Calculated properties

crystal; symmetry; theory; remark; mixing enthalpy with respect to I4/mmm Ba2SnO4 and I4/mmm Sr2SnO4 [meV per atom]
BaSrSnO4; Cmcm; TPSS; doubtful: it includes the strain energy of another functional's geometry; 11.27
BaSr3Sn2O8; No. 38; r²SCAN-L; doubtful: it includes the strain energy of another functional's geometry; 8.207
Ba3SrSn2O8; No. 38; HSE12; doubtful: it includes the strain energy of another functional's geometry; 7.946